First-principles data

We ran r²SCAN on Sr4HfTiNb2O12 [I4/mmm] (remark: doubtful: it includes the strain energy of another functional's geometry) and found that its formation energy per atom is -3.31 eV atom⁻¹.